{"compound": "ReZrS4", "system": "Nb on the Re site in a sheet, 1 in every 6 substituted", "method": "PBEsol", "E_vac − E_CBM [eV]": 5.66}
{"compound": "BaSr4Ca8", "space_group": "C2/m", "system": "(110) surface, 15.5 Å film", "method": "HSE06", "electronic DOS in a window of about ±0.2 eV centered on the Fermi energy [states/eV per atom]": 1.011}
{"compound": "Al3AsSb2", "space_group": "I-4m2", "system": "(100) surface, 8.5 Å film", "method": "HISS", "computed band gap [eV]": 1.57}
{"compound": "Hf8B5C3", "space_group": "I4/mmm", "method": "MS2", "remark": "doubtful: it includes the strain energy of another functional's geometry", "ΔE_mix vs. Fm-3m HfC and Fm-3m HfB [meV/atom]": 20.18}
{"compound": "In3CuCo", "space_group": "P3m1", "system": "Al on the In site (next to 3 Co and 3 Cu), 1 in every 18 substituted", "method": "HSE06", "ΔE_sub [eV]": -0.59}
{"compound": "rhombohedral aluminum carbide", "system": "Cr on the Al site (4-fold site), 1 in every 36 substituted", "method": "MACE-MPA-0 (machine-learned potential)", "ΔE_sub [eV]": 0.78}
{"compound": "CdSnO3 (cadmium metastannate)", "space_group": "R3c", "method": "PBEsol+D3", "formation energy [eV atom⁻¹]": -1.55}
{"compound": "Hg4CdSe2Te3", "space_group": "F222", "method": "HSE06", "computed E_LUMO − E_HOMO [eV]": 0.092}
{"compound": "CoRu3Ca2Ge4", "space_group": "P-4m2", "system": "neutral Ge vacancy defect (next to 1 Ge and 4 Ru), 30 atoms per supercell, pure elements as reference", "method": "HSE06", "remark": "doubtful: it includes the strain energy of another functional's geometry", "E_form [eV]": 3.73}
{"compound": "V5S4", "space_group": "I4/m", "system": "Li on the vanadium site (7-fold site), 1 in every 15 substituted", "method": "r2SCAN", "lattice constant a [angstrom]": 8.934, "lattice constant c [angstrom]": 3.206, "average bond length at the dopant site (7 nearest neighbors) [angstrom]": 2.479, "change in average atomic volume [%]": 1.318}
{"compound": "SnCd3S4", "space_group": "P4/mmm", "system": "neutral Cd vacancy defect (site 2 of 2), 32-site supercell", "method": "HSE06", "electronic DOS in a window of about ±0.4 eV centered on the Fermi energy [states/eV per atom]": 0.141}
{"compound": "beta-silver gallium oxide(010) surface", "system": "7.1 Å thick layer", "method": "r2SCAN", "E_vac − E_CBM [eV]": 5.29}